{"formula": "Sc2YN3", "sg": "#164", "case": "+1.6% [1-100] uniaxial strain", "xc": "GGA-PBE", "average Poisson strain [%]": -0.309}
{"formula": "MoNbN2", "sg": "#194", "case": "+1.6% [0001] uniaxial strain", "xc": "GGA-PBE", "average Poisson strain [%]": -0.355}